Simulation summary

formula	space group	system	theory	result
zinc-blende ZnS	F-43m	Ag on Zn's site next to interstitial H, charge 0, C3v symmetry, local vibrational mode: the 3rd highest of 4, mostly of atoms other than the defect's H, 2-fold degenerate, in a phonon gap	DFT (r2SCAN)	normalized kinetic energy distribution (KED) weight in the mode for a neighboring S atom 1.37 Å away from the defect's H 0.64; largest single-atom fractional contribution to the kinetic energy of the mode among 3 nearby zinc atoms 0.06; mode kinetic energy fraction on the 2nd-largest contributor of 3 nearby Zn atoms 0.06; modal KE fraction (nearby Zn, 3rd highest value of 3) 0.06; kinetic energy distribution (KED) fraction for the H atom in the defect 0.05
corundum (Al2O3)	-	C–F defect pair (C_{O}–F_{O}), charge -3, C1 symmetry, local vibrational mode: the highest of 2	DFT (r2SCAN)	kinetic energy distribution (KED) fraction for the C atom in the defect 0.81; normalized kinetic energy distribution (KED) weight in the mode for a neighboring Al atom 1.89 Å away from the defect's C 0.06; normalized kinetic energy distribution (KED) weight in the mode for a neighboring Al atom 1.91 Å away from the defect's C 0.02; inclination to the c axis of the motion of the carbon atom in the defect 46 degrees